Computed values

According to r2SCAN, a Ga atom (bonded to 5 O; to 6 O without the defect; 2.31 Å from the defect) at an O vacancy (charge 0; the missing O was bonded to 1 In and 3 Ga; nearest metals Ga at 1.8 Å, Ga at 2.3 Å, Ga at 2.3 Å, In at 2.4 Å and Ga at 3.6 Å) in amorphous InGaZnO4 (remark: such values missed their lab check; a learned potential made the glass; it may ionize in a larger cell) has a quadrupole coupling C_Q of ⁷¹Ga of 16.5 MHz and a field-gradient asymmetry η of 0.33.